Calculations on a neutral As vacancy (site 1 of 3) in Ga4Al4PAs7 (R3) (32-atom cell, from the pure elements) with HSE06 (remark: doubtful: it includes the strain energy of another functional's geometry) yield a defect formation energy of 2.85 eV.

With HSE06, we obtain for a neutral In vacancy in IrZnIn2 (P63/mmc) (32-atom cell, from the pure elements) (remark: doubtful: it includes the strain energy of another functional's geometry) a defect formation energy of 0.17 eV.

Calculations on neutral Au on the Cu site (Au_Cu) in CuAu₄ (I4/mmm) (gold-rich, 25 atoms/cell) with PET-OMAD-S (machine-learned potential) yield a defect formation energy of 0.18 eV.

Calculations on neutral Ti on the Au site (Ti_Au) in AuTi₃C (Cmcm) (30-atom supercell, referenced to the pure elements) with HSE06 (remark: doubtful: it includes the strain energy of another functional's geometry) yield a defect formation energy of 1.92 eV.

Calculations on neutral P on the Be site (P_Be) in Be₂SrP₂ (I4/mmm) (25-atom supercell, referenced to the pure elements) with r²SCAN yield a defect formation energy of 4.03 eV.

Calculations on the neutral N vacancy (V_N) in Hf₄BN₃ (Pm-3m) (32-atom supercell, referenced to the pure elements) with PBEsol yield a defect formation energy of 3.91 eV.

Calculations on a neutral Ni-on-Si antisite (next to 3 Si and 4 Ti) in TiNiSi4 (C2/m) (36-atom cell, from the pure elements) with BEEF-vdW (remark: doubtful: it includes the strain energy of another functional's geometry) yield a defect formation energy of 0.48 eV.

With r²SCAN, we obtain for neutral Ar at an interstitial site (Arᵢ) in ScSb (P6₃/mmc) (antimony-rich, 32 atoms/cell) a defect formation energy of 6.69 eV.

With MACE-MPA-0 (machine-learned potential), we obtain for the neutral O vacancy (V_O) (site 2 of 4) in Ti₃GeO₈ (P2) (24-atom supercell, referenced to the pure elements) a defect formation energy of 4.44 eV.

Calculations on the neutral Au vacancy (V_Au) (13-fold site) in Ga₂CuAu₄ (Pbam) (28-atom supercell, referenced to the pure elements) with PET-OMAD-S (machine-learned potential) yield a defect formation energy of 0.54 eV.

Calculations on neutral Te on the Se site (Te_Se) (site 1 of 2) in Zn₃Se₂Te (P3m1) (24-atom supercell, referenced to the pure elements) with PBEsol yield a defect formation energy of 0.57 eV.

With r2SCAN-L, we obtain for neutral Y on the Mg site (Y_Mg) (site 1 of 2) in YMg₆Ca (P-6m2) (48-atom supercell, referenced to the pure elements) (remark: doubtful: it includes the strain energy of another functional's geometry) a defect formation energy of 0.31 eV.

With r²SCAN, we obtain for the neutral Ga vacancy (V_Ga) in Al₄GaInAs₆ (P3m1) (48-atom supercell, referenced to the pure elements) (remark: doubtful) a defect formation energy of 3.74 eV.

Calculations on neutral Se on the Ga site (Se_Ga) (site 1 of 4) in ordered GaTe₀.₂₅Se₀.₇₅ (P2₁/m) (32-atom supercell, referenced to the pure elements) with MACE-MPA-0+D3(BJ) (machine-learned potential) yield a defect formation energy of 2.10 eV.

With r2SCAN+D3(BJ), we obtain for the neutral Te vacancy (V_Te) (site 1 of 5) in Bi₃SbSTe₅ (Cm) (30-atom supercell, referenced to the pure elements) a defect formation energy of 1.75 eV.

With r2SCAN+D3(BJ), we obtain for a neutral Se-on-Sn antisite (next to 5 S and 1 Se) in HfSn3S7Se (Cm) (24-atom cell, from the pure elements) a defect formation energy of 2.53 eV.

Calculations on the neutral Au vacancy (V_Au) (5-fold site) in Ga₄Au₃MgSr₂ (P-4m2) (30-atom supercell, referenced to the pure elements) with PBEsol yield a defect formation energy of 1.58 eV.

With PET-MAD-S 1.6 (machine-learned potential), we obtain for neutral Ru on the P site (Ru_P) (next to 8 Ru and 1 Ti) in Ru₃TiP₂ (Pmc2₁) (24-atom supercell, referenced to the pure elements) a defect formation energy of 3.53 eV.

With r2SCAN+SOC, we obtain for the neutral Hf vacancy (V_Hf) in Zr₂HfAl₄C₆ (R3m) (52-atom supercell, referenced to the pure elements) (remark: doubtful: it includes the strain energy of another functional's geometry) a defect formation energy of 9.16 eV.

Calculations on the neutral Sc vacancy (V_Sc) in Rh₂ScSi (I4/mmm) (32-atom supercell, referenced to the pure elements) with r2SCAN+SOC (remark: doubtful: it includes the strain energy of another functional's geometry) yield a defect formation energy of 2.79 eV.

Calculations on a neutral In vacancy in a sheet of InSiS3 (30-atom cell, from the pure elements) with r²SCAN yield a defect formation energy of 2.02 eV.

With SevenNet-0 (machine-learned potential), we obtain for neutral Ga on the P site (Ga_P) (site 1 of 3) in Ga₆InP₃Sb₄ (Cm) (42-atom supercell, referenced to the pure elements) a defect formation energy of 0.98 eV.

With LDA, we obtain for neutral Zr on the Cr site (Zr_Cr) in C15 Cr₂Zr (Fd-3m) (chromium-rich, 24 atoms/cell) (remark: doubtful: it includes the strain energy of another functional's geometry) a defect formation energy of 0.79 eV.

With optB88-vdW, we obtain for the neutral Pd vacancy (V_Pd) in GaPdMg (P-6m2) (36-atom supercell, referenced to the pure elements) (remark: doubtful: it includes the strain energy of another functional's geometry) a defect formation energy of 1.89 eV.